Task: estimate the PET-OMat-S (machine-learned potential) result for NiWP₂ in P6₃/mmc.
Answer: atomic volume 13.7 Å³/atom

Task: estimate the DFT (PBEsol) result for substitutional Zr on the Ca site in CaPd₂Sb in Pnma (1 of 8 replaced).
Answer: substitutional energy 0.74 eV

Task: estimate the r2SCAN meta-GGA result for substitutional Al on the Ga site (site 3 of 3) in Ca₂Cu₃ZnGa₄ in P4̄m2 (1 of 16 replaced) (remark: doubtful: the cells may differ in a second way, such as a distortion that only some of them made, so their differences needn't come from the stated change).
Answer: DOS within ~0.4 eV of EF 0.391 states/eV per atom

Q: What does PET-MAD-S 1.6 (machine-learned potential) give for V4Mo in R-3m?
A: The atomic volume is 13.9 Å³/atom.

Q: What does SCAN give for AuSnSb in R3 (remark: doubtful: it includes the strain energy of another functional's geometry)?
A: The formation enthalpy is -0.10 eV per atom.

Task: estimate the mBEEF result for Nb substituting for Au in Au in Im-3m (1 in 32).
Answer: DOS within ~0.4 eV of EF 0.335 states/eV per atom

Q: What does optPBE-vdW give for neutral antisite As on the In sublattice (site 7 of 7) in In₇GaAsSb₇ in Cm (48-atom supercell, elemental reference states) (remark: doubtful: it includes the strain energy of another functional's geometry)?
A: The E_form is 1.10 eV.

Q: What does DFT (PBEsol) give for substitutional Li on the Ge site in scheelite-type HfGeO₄ (1 of 8 replaced)?
A: The calculated width of the largest electronic gap close to EF is 3.815 eV and the calculated E_LUMO − E_HOMO is 0.000 eV.

Task: estimate the r2SCAN+D3(BJ) result for a neutral S vacancy defect in CdHg₂S₂Se in C2 (24 atoms per supercell).
Answer: mean radial shift ⟨Δr⟩ of the defect's first neighbours (negative if inward) -0.113 Å and largest displacement of a host atom 0.844 Å

Task: estimate the DFT (PBEsol) result for neutral antisite Ru on the Ti sublattice (site 3 of 4) in Ti₄TaRu₃Cu₂ in Cm (30 atoms per supercell).
Answer: DOS within ~0.4 eV of EF 0.710 states/eV per atom

Task: estimate the DFT-LDA result for Cs2ZnF5 in P4/mmm.
Answer: atomic volume 18.9 Å³/atom

Q: What does DFT (PBEsol) give for Nb3MoIr6Co6 in Imm2?
A: The DOS within ~0.4 eV of EF is 0.798 states/eV per atom, the spin polarization near the Fermi level is -0.65 %, the maximum site-projected spin moment is 0.169 μ_B and the mixing energy relative to Mo₂Ir₃Co₃ and Nb₂Ir₃Co₃ in the P6̄m2 structure is -0.428 meV/atom.

Task: estimate the sX-LDA result for SrVZnF₆ in P312.
Answer: calculated width of the largest electronic gap close to EF 3.376 eV, calculated E_LUMO − E_HOMO 3.376 eV and maximum site-projected spin moment 2.769 μ_B

Q: What does HSE06 hybrid DFT give for a (010) thin film of Mn₂Ag₂AlS₆ (roughly 10 angstroms thick, using the ordered phase's crystallographic axes, outermost sulfur atoms replaced by selenium)?
A: The net magnetization is 0.45 Bohr magnetons per atom.

Q: What does r2SCAN+SOC give for the (100) surface of MgIrZn₂ in I4/mmm (film thickness 3.8 Å) (remark: doubtful)?
A: The DOS within ~0.2 eV of EF is 0.546 states/eV per atom.

Q: What does DFT-LDA give for substitutional Ru on the Si site in chalcopyrite-type ZnSiP₂ (with 25% ruthenium)?
A: The calculated E_LUMO − E_HOMO is 0.178 eV.

Q: What does r2SCAN+SOC give for substitutional Ag on the In site in PdAu₄In₂ in Cmmm (1 of 8 replaced) (remark: doubtful: it includes the strain energy of another functional's geometry)?
A: The substitutional energy is 0.59 eV.

Q: What does HSEsol give for γ-Ti₃O₅?
A: The DOS within ~0.4 eV of EF is 0.283 states/eV per atom.

Task: estimate the HSE06 hybrid DFT result for Pb₄CdS₅ in I4/m.
Answer: average electron effective mass 0.22 m₀

Task: estimate the r2SCAN+rVV10 result for substitutional Ti on the Ni site in CuAl2-type Ta₂Ni (1 of 8 replaced).
Answer: DOS within ~0.4 eV of EF 0.864 states/eV per atom

Task: estimate the N12 result for a neutral Co vacancy defect in Hf₂FeIr₂CoGa₂ in P4̄m2 (32 atoms per supercell) (remark: doubtful).
Answer: DOS within ~0.4 eV of EF 0.337 states/eV per atom, spin polarization near the Fermi level 10.09 % and total magnetic moment per cell 1.336 μ_B

Task: estimate the DFT (PBEsol) result for the (101) surface of U₂N₂Te in I4/mmm (film thickness 11.0 Å).
Answer: DOS within ~0.2 eV of EF 1.681 states/eV per atom, spin polarization near the Fermi level 99.11 % and maximum site-projected spin moment 1.518 μ_B

Q: What does r2SCAN+SOC give for neutral antisite Mo on the Nb sublattice (site 2 of 3) in Nb₂MoN₃ in P6̄m2 (48 atoms per supercell)?
A: The DOS within ~0.4 eV of EF is 0.438 states/eV per atom.

Task: estimate the PET-OMat-S (machine-learned potential) result for NiAuIn₂ in P3̄m1.
Answer: stiffness matrix element C44 31.87 GPa, ν_VRH 0.354, longitudinal acoustic velocity (polycrystalline average) 3.334 km/s, transverse elastic wave velocity in the polycrystal 1.587 km/s and ΘD (elastic) 194.4 K

Q: What does DFT (PBEsol) give for the (0001) surface of Co in P6/mmm (film thickness 6.4 Å)?
A: The surface energy σ is 3.17 J/m^2.
When Co (phase not stated) is measured, the mean surface energy is 2.282 J/m² (high temperature, printed temperature unit doubtful).

Q: What does HSE06 hybrid DFT give for a neutral B interstitial in RuIr3 in Pm-3m (32-atom cell, Ru-rich) (remark: doubtful: it includes the strain energy of another functional's geometry)?
A: The E_form is 0.41 eV.

Task: estimate the r2SCAN meta-GGA result for a neutral Co-on-Sb antisite in CoSb2O6 in P-31m (27-atom cell) (remark: not the ground state).
Answer: mean radial shift ⟨Δr⟩ of the defect's first neighbours (negative if inward) -0.081 Å and largest displacement of a host atom 0.107 Å

Q: What does DFT (PBEsol) give for the (112̄0) surface of AgAlSe₂ in P3m1 (film thickness 7.4 Å)?
A: The surface energy σ is 0.11 J/m^2.

Task: estimate the r2SCAN+SOC result for Sc3ZnGa2 in P4/mmm.
Answer: DOS within ~0.4 eV of EF 0.518 states/eV per atom

Q: What does HSE06 hybrid DFT give for the (101̄0) surface of InAl₂P₂As in P6₃mc (film thickness 6.9 Å)?
A: The calculated energy band gap is 1.63 eV.

Task: estimate the r2SCAN+rVV10 result for the (101̄0) surface of Rh₂NiZn₃ in P3̄m1 (film thickness 7.2 Å).
Answer: vacuum work function 4.70 eV

Q: What does HSE06 hybrid DFT give for neutral antisite As on the Ga sublattice (site 4 of 6) in Ga₆NPAs₄ in Cm (36-atom supercell, elemental reference states) (remark: doubtful: it includes the strain energy of another functional's geometry)?
A: The E_form is 1.60 eV.